Relaxed structures from a DFT study of the reaction PHC(CH3)3* → PH* + H* + CH2C(CH3)2(g) (β-hydride elimination; the group's β H atom goes to a surface Sb atom that is three or more bonds from its site) at two bonded surface atoms (Ga-PHC(CH3)3 and Sb-H) on otherwise clean GaSb(110)

They can include metastable forms and reference structures, such as a clean host or a free molecule. Learned potentials proposed many of the starting structures, and made any amorphous part.

A slab (C4Ga30H23PSb30), relaxed in r2SCAN+rVV10 with the first 24 atoms held:
88
Lattice="12.9505 0 0 0 12.2098 0 0 0 30" pbc="T T F"
H 2.158 3.586 6
H 6.475 3.586 6
H 10.792 3.586 6
H 2.158 9.691 6
H 6.475 9.691 6
H 10.792 9.691 6
H 0 0.906 6.122
H 4.317 0.906 6.122
H 8.634 0.906 6.122
H 0 7.011 6.122
H 4.317 7.011 6.122
H 8.634 7.011 6.122
Ga 0 0 7.404
Ga 4.317 0 7.404
Ga 8.634 0 7.404
Sb 2.158 4.579 7.404
Sb 6.475 4.579 7.404
Sb 10.792 4.579 7.404
Ga 0 6.105 7.404
Ga 4.317 6.105 7.404
Ga 8.634 6.105 7.404
Sb 2.158 10.684 7.404
Sb 6.475 10.684 7.404
Sb 10.792 10.684 7.404
Ga 2.16 2.962 9.498
Ga 6.472 2.973 9.517
Ga 10.792 2.97 9.521
Ga 2.167 9.079 9.522
Ga 6.473 9.076 9.517
Ga 10.788 9.076 9.515
Sb 0 1.439 9.579
Sb 4.318 1.439 9.579
Sb 8.63 1.448 9.573
Sb 4.318 7.547 9.589
Sb 0.003 7.56 9.57
Sb 8.632 7.553 9.575
Sb 2.167 4.493 11.658
Sb 6.472 4.49 11.694
Sb 10.788 4.496 11.701
Ga 0 6.016 11.694
Ga 4.326 6.031 11.742
Ga 8.626 6.025 11.713
Sb 2.163 10.562 11.729
Sb 6.483 10.567 11.713
Sb 10.779 10.579 11.702
Ga 4.325 12.095 11.703
Ga 8.628 12.121 11.704
Ga 12.949 12.094 11.702
Sb 4.354 1.453 13.838
Sb 8.621 1.493 13.832
Sb 12.931 1.463 13.831
Ga 2.17 2.924 13.786
Sb 12.948 7.594 13.832
Ga 10.787 3.018 13.913
Ga 6.472 3.058 13.929
Sb 4.329 7.489 13.938
Sb 8.618 7.55 13.882
Ga 6.442 9.087 13.939
Ga 10.769 9.108 13.926
Ga 2.214 9.084 13.965
Ga 12.794 5.635 15.535
Ga 0.002 11.675 15.507
Ga 4.318 11.67 15.531
Ga 8.647 11.703 15.502
Ga 8.607 5.546 15.578
Sb 2.234 4.574 15.856
Ga 4.537 6.044 16.174
Sb 6.473 4.227 16.299
Sb 10.762 4.233 16.315
Sb 2.149 10.401 16.295
Sb 6.501 10.411 16.268
Sb 10.791 10.397 16.269
H 1.996 3.472 17.139
H 4.691 8.474 17.684
P 3.854 7.363 17.991
H 6.688 6.237 18.517
H 4.741 4.635 18.992
H 6.633 7.891 19.138
C 6.328 6.861 19.337
C 4.815 6.755 19.503
C 4.402 5.31 19.783
H 3.317 5.215 19.872
H 6.829 6.527 20.253
H 4.625 8.695 20.482
H 4.848 4.97 20.722
C 4.37 7.649 20.666
H 3.293 7.585 20.831
H 4.877 7.337 21.585

A slab (Ga30H15PSb30), relaxed in r2SCAN+rVV10 with the first 24 atoms held:
76
Lattice="12.9505 0 0 0 12.2098 0 0 0 30" pbc="T T F"
H 2.158 3.586 6
H 6.475 3.586 6
H 10.792 3.586 6
H 2.158 9.691 6
H 6.475 9.691 6
H 10.792 9.691 6
H 0 0.906 6.122
H 4.317 0.906 6.122
H 8.634 0.906 6.122
H 0 7.011 6.122
H 4.317 7.011 6.122
H 8.634 7.011 6.122
Ga 0 0 7.404
Ga 4.317 0 7.404
Ga 8.634 0 7.404
Sb 2.158 4.579 7.404
Sb 6.475 4.579 7.404
Sb 10.792 4.579 7.404
Ga 0 6.105 7.404
Ga 4.317 6.105 7.404
Ga 8.634 6.105 7.404
Sb 2.158 10.684 7.404
Sb 6.475 10.684 7.404
Sb 10.792 10.684 7.404
Ga 2.156 2.952 9.494
Ga 6.478 2.958 9.514
Ga 10.793 2.96 9.508
Ga 2.163 9.092 9.534
Ga 6.477 9.085 9.52
Ga 10.783 9.091 9.531
Sb 4.317 1.436 9.591
Sb 8.635 1.447 9.566
Sb 12.948 1.436 9.584
Sb 8.631 7.55 9.579
Sb 0.001 7.564 9.57
Sb 4.318 7.557 9.561
Ga 4.356 5.955 11.63
Sb 6.489 4.427 11.722
Sb 2.172 4.458 11.666
Sb 10.788 4.459 11.694
Ga 8.63 5.991 11.698
Ga 12.941 5.972 11.657
Sb 2.151 10.62 11.726
Sb 6.487 10.612 11.7
Sb 10.77 10.625 11.712
Ga 8.617 12.179 11.734
Ga 4.33 12.139 11.757
Ga 12.934 12.152 11.753
Sb 4.373 7.492 13.723
Ga 2.154 2.929 13.843
Sb 8.638 7.548 13.832
Sb 12.904 7.562 13.761
Ga 2.208 8.96 13.793
Sb 12.935 1.436 13.949
Sb 8.595 1.553 13.887
Ga 10.795 3.031 13.945
Ga 6.481 9.09 13.875
Ga 10.771 9.129 13.909
Sb 4.325 1.402 13.98
Ga 6.405 3.123 14.078
Ga 12.708 5.667 15.529
Ga 8.8 11.715 15.486
Ga 8.531 5.619 15.601
Ga 0.181 11.535 15.581
Ga 4.546 11.501 15.634
Sb 2.183 4.688 15.849
Ga 4.369 6.339 16.074
Sb 10.68 4.277 16.331
Sb 2.331 9.88 16.299
Sb 6.763 10.262 16.279
Sb 10.857 10.323 16.292
Sb 6.313 4.487 16.398
H 0.95 9.029 16.949
H 2.037 3.654 17.197
P 3.687 7.976 17.641
H 4.96 8.618 17.644
